We ran optB88-vdW//rev-vdW-DF2 on the loss of one H atom from adsorbed Ir(CH2CHCH2)3 to the Ir(111) surface, leaving Ir(CH2CHCH2)2(CH2CHCH)* and H*, at a CH2CHCH2 precoverage of 3.1 per nm² (surface cell area 1.61 nm²) (remark: the same calculation in rev-vdW-DF2 missed its lab check on clean surfaces' barriers; the barrier may be far too high, as the path may not begin at the reactant's lowest pose; the clean surface was searched harder than the layer; it binds differently on the clean surface) and found that its change in apparent activation energy relative to the clean surface, both measured from the gas phase is 0.86 eV.
We ran optB88-vdW//rev-vdW-DF2 on SiHCl3* → SiHCl2* + Cl* on Br-precovered, Si-terminated NbSi2(10-12) (6.5 Br/nm²) (surface cell area 1.53 nm²) (remark: the same calculation in rev-vdW-DF2 missed its lab check on clean surfaces' barriers; the surface itself rearranges; the layer rearranges into a higher form than its reference, and a lower one may exist; the clean surface's value is doubtful; it binds differently on the clean surface) and found that its change in apparent activation energy relative to the clean surface, both measured from the gas phase is 2.69 eV.
We ran r²SCAN+rVV10//rev-vdW-DF2 on the reaction Rh(PF3)* → Rh* + PF3* on Al/Rh-terminated RhAl(110) precovered with 7.9 P per nm² (surface cell area 1.01 nm²) (remark: the same calculation in rev-vdW-DF2 missed its lab check on clean surfaces' barriers; the layer has a lower arrangement that the search missed; the surface itself rearranges; counts from the reactant's rearranged layer; the top may be too high, as its layer is in a higher form than the reactant's; the search may have missed a lower arrangement of the layer; the barrier may be too low, as DFT didn't follow the whole path; it binds differently on the clean surface) and found that its change in apparent activation energy relative to the clean surface, both measured from the gas phase is -0.24 eV.
We ran rev-vdW-DF2 on the decomposition of Al(CH3)2Cl* to Al(CH3)Cl* + CH3* on Cl-covered Al/Co-terminated CoAl(110) at 6.6 Cl/nm² (surface cell area 0.91 nm²) (remark: this method missed its lab check on clean surfaces' barriers; the program warned about an electronic state; the layer rearranges into a higher form than its reference, and a lower one may exist; it binds differently on the clean surface) and found that its change in apparent activation energy relative to the clean surface, both measured from the gas phase is 1.31 eV.
When O loss from MoO2Br2* to give MoOBr2* and O* on the Si-terminated (112) facet of tetragonal-phase MoSi2 already carrying 19.4 Mo adatoms per nm² (surface cell area 1.24 nm²) is calculated with RPBE//rev-vdW-DF2 (remark: the barrier may be far too high, as the path may not begin at the reactant's lowest pose; the clean surface's value is doubtful), the change in apparent activation energy relative to the clean surface, both measured from the gas phase is -3.58 eV.
When the SiH2Cl2* → SiHCl2* + H* step on Ni/Si-terminated NiSi(111) carrying 0.6 preadsorbed 1,4-diisopropyl-1,4-diazabutadiene (iPr-dad) ligands per nm² (1.54 nm² cell, iPr-dad: 1,4-diisopropyl-1,4-diazabutadiene) is calculated with rev-vdW-DF2 (remark: this method missed its lab check on clean surfaces' barriers; the clean surface's cell may differ in width; it binds differently on the clean surface), the change in apparent activation energy relative to the clean surface, both measured from the gas phase is 0.07 eV.
We ran r²SCAN+rVV10//rev-vdW-DF2 on the Cl dissociation step Mo((CH3)3CN)2Cl2* → Mo((CH3)3CN)2Cl* + Cl* on molybdenum(110) at an Si precoverage of 11.4 nm⁻² (surface cell area 1.75 nm²) (remark: the same calculation in rev-vdW-DF2 missed its lab check on clean surfaces' barriers; the surface itself rearranges; the clean surface's value is doubtful) and found that its change in apparent activation energy relative to the clean surface, both measured from the gas phase is 3.33 eV.
We ran rev-vdW-DF2 on the reaction Ru(dmpd)2* → Ru(CH3C(CH)CHC(CH2)CH3)(dmpd)* + H* on Ru(10-15) precovered with 5.9 CO per nm² (1.69 nm² cell, dmpd: 2,4-dimethylpentadienyl) (remark: this method missed its lab check on clean surfaces' barriers; it binds differently on the clean surface) and found that its change in apparent activation energy relative to the clean surface, both measured from the gas phase is 1.15 eV.
When the reaction SiH3CH3* → SiH2CH3* + H* on Si-terminated C54-TiSi2(111) precovered with 3.7 N(CH3)2 per nm² (1.36 nm² cell) is calculated with RPBE//rev-vdW-DF2 (remark: the barrier may be too high, as the path starts above the reactants' lowest state; the layer rearranges into a higher form than its reference, and a lower one may exist; it binds differently on the clean surface; the clean surface's value is doubtful), the change in apparent activation energy relative to the clean surface, both measured from the gas phase is 1.08 eV.
We ran r²SCAN+rVV10//rev-vdW-DF2 on the reaction Rh(CH2CHCH2)(CO)2* → Rh(CH2CHCH)(CO)2* + H* on Si-terminated MnP-type RhSi(011) (axes b < a < c) precovered with 7.6 I per nm² (1.58 nm² cell) (remark: the same calculation in rev-vdW-DF2 missed its lab check on clean surfaces' barriers; the layer rearranges into a higher form than its reference, and a lower one may exist; only an estimate, as no saddle converged; it binds differently on the clean surface) and found that its change in apparent activation energy relative to the clean surface, both measured from the gas phase is 4.06 eV.
When the surface reaction AlCl3* → AlCl2* + Cl* on aluminum-terminated RuAl(100) precovered with 1.9 PF3/nm² (surface cell area 1.07 nm²) is calculated with optB88-vdW//rev-vdW-DF2 (remark: the same calculation in rev-vdW-DF2 missed its lab check on clean surfaces' barriers; the clean surface's value is doubtful), the change in apparent activation energy relative to the clean surface, both measured from the gas phase is -0.04 eV.
When the reaction Pt(CH3)3(Cp)* → Pt(CH2)(CH3)2(Cp)* + H* on Si-terminated PtSi(011) (axes b < a < c) precovered with 15.8 Si per nm² (1.58 nm² cell) is calculated with r²SCAN+rVV10//rev-vdW-DF2 (remark: the same calculation in rev-vdW-DF2 missed its lab check on clean surfaces' barriers; the search may have missed a lower arrangement of the layer; it binds differently on the clean surface), the change in apparent activation energy relative to the clean surface, both measured from the gas phase is 1.18 eV.